First-principles data

Y4HfRh5 (No. 123) | PET-OMat-S (machine-learned potential) | elastic constant C44 39.04 GPa | Poisson's ratio (Hill average) 0.353 | longitudinal speed of sound in a polycrystal 4.359 km/s | transverse speed of sound in a polycrystal 2.080 km/s | elastic Debye temperature 258.1 K
Co4Ga (I4/m), -1.2% biaxial strain in the (001) plane | DFT (PBEsol) | net moment 1.03 μB/atom
Pb5SnS3Te3 (No. 156) | DFT (r2SCAN) (remark: doubtful) | mean electron mass 0.28 m_e
Mg2LaAu2Ga2 (No. 166) | DFT (r2SCAN) | density 8.009 g/cm³ | mean distance to the nearest neighbour 2.742 Å | lattice constant a 4.422 Å | lattice constant c 26.48 Å | mean distance from the La site to its 14 nearest neighbours 3.411 Å
L10 TiAl, +1% [001] uniaxial strain, lateral dimensions fixed | DFT (r2SCAN) | density of states within about 0.2 eV of the Fermi level 0.795 states/eV per atom | mean Fermi velocity 4.090 10⁵ m/s | energy relative to the unstrained cell 1.027 meV/atom | uniaxial stress, positive in tension 1.899 GPa
Mg2PbZnTe4 (No. 6) | evGW0@r²SCAN | calculated smallest direct gap 2.279 eV | median energy of the optical transitions 5.147 eV
CSe (No. 62), at 1 gigapascals | MS-PBEl | hole mass (harmonic mean over directions) 2.432 m_e
TaCu2Al5 (No. 139), at 6 gigapascals | WC | density of states within about 0.2 eV of the Fermi level 0.368 states/eV per atom
Ga4Al2N3AsP2 (No. 146), under biaxial strain of +2.4% in the (0001) plane | rMS-RPBEl | calculated band gap 0.00 eV
BAl3Sb2As2 (Cmm2) | PET-OMat-S (machine-learned potential) | energy of formation -0.04 eV/atom
Sr2Hg2As3 (No. 12) | AM05 (remark: doubtful: it includes the strain energy of another functional's geometry) | energy of formation -0.77 eV/atom
CoCu4Al5 (C2/m) | DFT (PBEsol) | elastic Debye temperature 509.9 K